First-principles data

r²SCAN, from the Fermi surface run on RhAuSn2 (P-3m1, No. 164) finished: average unscreened plasma frequency = 6.91 eV
r²SCAN+rVV10 run on beta-Ag2Se finished: mean absorption cross section per unit volume of a small sphere in water at wavelengths from 400 to 700 nm = 7.9 μm² per μm³
r2SCAN meta-GGA run on CaZn5(21-31) surface (P6/mmm, No. 191) finished: WF = 3.93 eV
r2SCAN meta-GGA run on CaSn5O11 (Cmcm, No. 63) finished: formation energy from the elements = -1.95 eV atom⁻¹
r²SCAN+rVV10 run on Cu3TaTeSe2S (Cm, No. 8) finished: theoretical Kane energy E_P of the lowest direct interband transition = 0.05 eV
HSEsol run on MgZn2S3 (Cmc21) finished: theoretical direct band gap = 3.76 eV, mass per unit volume = 3.43 g/cm^3, E_hull (compound itself excluded from the hull) = 26 meV atom⁻¹
r2SCAN meta-GGA run on Li2Ni3F8 (P4332, No. 212) finished: G = 23 GPa, Young's modulus E = 61 GPa
r2SCAN meta-GGA run on BaPd3Sn2 (P6mm, No. 183) finished: cell volume per atom = 22.6 A^3/atom
Boltzmann equation in r²SCAN run on PtGeS (Pca21, No. 29) finished: fractional contribution of intermode tunnelling to κ_ph at T = 300 K from the phonon Boltzmann equation in r2SCAN = 0.22 %, lattice thermal conductivity anisotropy ratio κ_max/κ_min at 300 K (BTE, r2SCAN) = 1.33, r2SCAN BTE phonon thermal conductivity κ_ph in the direction of poorest heat conduction at 300 K = 18.99 W/(m K), mean ratio of phonon line width to phonon frequency at 300 K (DFT-BTE, r2SCAN) = 0.29 %, isotropic average of the lattice thermal conductivity at 300 K at the r2SCAN level = 22.44 W/(m K)
phonons alone in r²SCAN, at 300 K run on Y5Ge4 (Cmce, No. 64) finished: mean free path of conduction electrons at 300 K with the r2SCAN meta-GGA = 4.3 nm
r2SCAN meta-GGA run on rock salt HfC (Fm-3m, No. 225) finished: mass per unit volume = 12.66 g/cm^3, E_hull (compound itself excluded from the hull) = -80 meV atom⁻¹, total density of states (TDOS) at E_F = 0.11 per eV per atom [measured: density = 12.7 g/cm³ (ceramic, 298 K)]
DD-RSH-CAM run on zinc blende BeS (F-43m, No. 216) finished: theoretical bandgap energy = 4.70 eV [measured: band gap = 5.5 eV]
r2SCAN meta-GGA run on Ti3AlH3 (Pm-3n, No. 223) finished: formation energy from the elements = -0.46 eV atom⁻¹
r²SCAN0 run on Ba3Zr2O7 (I4/mmm, No. 139) finished: formation energy from the elements = -3.52 eV atom⁻¹
r2SCAN meta-GGA run on CuPS3 (P42/mnm) finished: G = 16 GPa, Young's modulus E = 40 GPa
r2SCAN meta-GGA run on Sc6Ni2N(010) surface (P21/c, No. 14), NSP calculation finished: surface energy σ = 1.42 J m-2
DFT (PBEsol) run on Ni14GaSn (P4/mmm, No. 123) finished: mean current spin polarization ⟨P⟩ (e-ph scattering only) = 80 %, largest phonon-limited transport spin polarisation along any direction = 84 %, magnitude of the mean spin polarization P of the phonon-limited conductivity = 80 %, smallest principal value of the phonon-limited resistivity tensor at 300 K = 6.95 uOhm cm
r2SCAN meta-GGA run on CuHg2GaS4(102) surface (I-4, No. 82) finished: surface energy σ = 0.39 J m-2
r2SCAN meta-GGA run on Y8As4S3 (C2/m, No. 12) finished: cell volume per atom = 24.3 A^3/atom
r2SCAN meta-GGA run on Ta2WRe (Fm-3m, No. 225) finished: theoretical bandgap energy = 0.00 eV
a model fitted to full electron-phonon transport (PBEsol, on bands fitted to HSE06's) run on zinc blende ZnS (F-43m, No. 216) finished: maximum n-type power factor (direction-averaged, from a model fitted to full matrix elements) = 4.3 μW/(cm K²)
r²SCAN+rVV10 run on InS (P63/mmc, No. 194) finished: largest eigenvalue of κ_lat (r2SCAN, phonon BTE, T = 300 K) = 15.64 W/(m K)
B3LYP run on MgBeSn2As4 (I-4, No. 82) finished: high-frequency dielectric constant ε_∞ = 10.75, lowest zone-centre optical mode frequency = 81 cm^-1, maximum zone-center phonon frequency with LO-TO splitting = 462 cm^-1
r²SCAN+U with the gap of HSE06, with independent particles run on CuCrO4 (Cmcm, No. 63) finished: k_film(193 nm) = 1.37, index of refraction of the film at 193 nm = 2.18
r2SCAN meta-GGA run on LiNdSb2 (P4/nmm) finished: G = 32 GPa, Young's modulus E = 80 GPa
r²SCAN+rVV10 run on Sr5ZrTi4O15(01-12) surface (R-3m, No. 166) (remark: may be polar) finished: surface energy σ = 2.12 J m-2
r2SCAN meta-GGA run on Mn(SeO3)2 (P21/c, No. 14) finished: formation energy from the elements = -1.20 eV atom⁻¹
r2SCAN meta-GGA run on VWNi6 (P4/mmm, No. 123) finished: G = 112 GPa, Young's modulus E = 291 GPa
r2SCAN meta-GGA run on TiMoRe2 (Fm-3m) finished: cell volume per atom = 15.1 A^3/atom
AMSET without the carriers' screening of phonons (r²SCAN's bands fitted to HSE06's, with spin-orbit coupling) run on Cd5OS4 (I-4m2, No. 119) finished: electron mobility at 600 K (AMSET) = 79 cm2/V·s, maximum n-type power factor at 600 K (AMSET) = 3.1 μW/(cm K²), n-type Seebeck coefficient S (10¹⁹ cm⁻³, 600 K, AMSET) = -174 μV/K, ZT at optimal n-type doping (T = 600 K, assumed κ_L) = 0.16, AMSET-calculated n-type mobility at 600 K along the axis with the second-highest mobility = 78 cm2/V·s, intrinsic electron–polar-phonon scattering rate at 600 K = 106.0 per ps
r2SCAN meta-GGA run on Nd2RhAg(001) surface (P21/m, No. 11) finished: surface energy σ = 0.99 J m-2
r2SCAN meta-GGA run on Ca6ZrS8 (Fm-3m, No. 225) finished: formation energy from the elements = -2.33 eV atom⁻¹